Simulation summary

Zr in Al at 550 K was studied in r2SCAN meta-GGA, where its volume change per solute atom equals 9.44 Å^3.

Y in Al at 500 K was studied in r2SCAN meta-GGA, where its volume change per solute atom equals 18.1 Å^3.

Within r2SCAN meta-GGA, Nb in Al at 600 K is found to have a volume change per solute atom of 2.50 Å^3.